First-principles data

compound & symmetry & case & method & remark & result \\
\hline
α-cristobalite SiO2(101) with 2.4 OSiMe3 and 2.4 OH per nm² & - & O atom (bonded to C and Al) of intact adsorbed AlMe2(OiPr), coverage 0.61 per nm² & r2SCAN on r2SCAN+rVV10 geometries & one of several forms of this termination & Bader charge of O (ground state) -1.40 e; Bader charge of O (with the core hole, counting its charge) -0.78 e; adsorbate's gain of Bader electrons with the core hole (which overstates the charge transfer) 0.10 \\
baddeleyite (zirconia) & - & (H$_\text{i}$ + O$_\text{i}$) complex, charge state +1, at the O site coordinated by 3 Zr at 2.05–2.16 Å & r²SCAN & - & Bader charge of O (one atom 2.7 Å from the defect's centre) -0.72 e; Bader charge of O (one atom 2.9 Å from the defect's centre) -1.36 e; Bader charge of O (one atom 3.1 Å from the defect's centre) -1.31 e; Bader charge of O (one atom 3.3 Å from the defect's centre) -1.30 e; Bader charge of O (one atom 3.5 Å from the defect's centre) -1.35 e; Bader charge of Zr (one atom 3.5 Å from the defect's centre) 2.67 e \\
IGZO (InGaZnO$_4$) & P2/m, no. 10 & (Hf$_\text{In}$ + F$_\text{i}$) complex, Ga and Zn ordered in rows, charge 0, on the In site with 6 O at 2.17 to 2.23 Å, atom: O with 1 Zn at 2.03 Å, 2 In at 2.05 to 2.21 Å, 1 Hf at 2.12 Å and 1 F at 2.27 Å, 2.1 Å from the defect & r²SCAN & - & Bader charge of O (ground state) -1.28 e; change in the Bader charge of O (from the perfect crystal) 0.00 e \\
α-Al$_2$O$_3$ (0001) (hydroxylated, bridging OH: 15.3 nm⁻²) & - & surface O atom (bonded to H and 2 Al, and to Zr of the adsorbate; donating an H bond to O; 0.1 Å above the adsorbate-free surface's top heavy atom) beside intact adsorbed Zr(NMe2)4, at a coverage of 0.73/nm² & r2SCAN on r2SCAN+rVV10 geometries & - & Bader charge of O (ground state) -1.48 e; Bader charge of O (with the core hole, counting its charge) -0.92 e \\